Simulation summary

Q: What does r²SCAN give for NbMoCu (P4/nmm, #129)?
A: The average DOS within approximately ±0.2 eV of the Fermi level is 0.753 states/eV per atom.

Q: What does HSE03 give for Cu3PSe4 (P-43m)?
A: The average DOS within approximately ±0.2 eV of the Fermi level is 0.157 states/eV per atom.

Q: What does r²SCAN give for Ti2VC (P63/mmc, #194)?
A: The average DOS within approximately ±0.2 eV of the Fermi level is 1.007 states/eV per atom.

Q: What does r²SCAN give for LaZrZn6 (P-6m2, #187)?
A: The average DOS within approximately ±0.2 eV of the Fermi level is 0.484 states/eV per atom.